Compound & Space group & Method & Remark & Net moment [μB per atom] \\
\hline
BeSiS$_{3}$ & C222$_{1}$, No. 20 & rev-vdW-DF2 & - & 0.00 \\
SrFeCuAs2 & Cccm & r²SCAN & - & 0.00 \\
LiTlGaSbO$_{6}$ & R3, No. 146 & r2SCAN+rVV10 & - & 0.00 \\
LuCo2Si2 & I4/mmm & r²SCAN & - & 0.00 \\
TiFeCo$_{4}$Ge$_{2}$ & I4$_{1}$/amd, No. 141 & r²SCAN & - & 1.00 \\
Os$_{2}$O$_{3}$Br$_{4}$ & Pmmm, No. 47 & r2SCAN+rVV10 & - & 0.00 \\
Au$_{2}$SiO$_{3}$ & Cmcm, No. 63 & HSE06 & - & 0.00 \\
Y$_{2}$W$_{3}$O$_{12}$ & I4$_{1}$/a, No. 88 & r²SCAN & - & 0.00 \\
Rb$_{4}$KTlCd$_{2}$Ga$_{2}$Se$_{8}$ & P2$_{1}$, No. 4 & r²SCAN & - & 0.00 \\
K$_{2}$Na$_{2}$HgSb$_{2}$ & P4$_{2}$/mbc, No. 135 & r²SCAN & - & 0.00 \\
W4Ni4BeB3 & Pm & r²SCAN & - & 0.00 \\
Zr3W4N12 & P4/nbm & r²SCAN & - & 0.00 \\
PbTa$_{2}$O$_{6}$ & P4/mmm, No. 123 & r²SCAN & - & 0.00 \\
InGeSiP & Pmn2$_{1}$, No. 31 & r2SCAN+rVV10 & - & 0.00 \\
MnSiN2 & Pca21 & r²SCAN & - & 0.00 \\
Li$_{6}$Mg$_{3}$CrSi$_{2}$O$_{12}$ & P1, No. 1 & r2SCAN+U & the magnetic order is undecided & 0.08 \\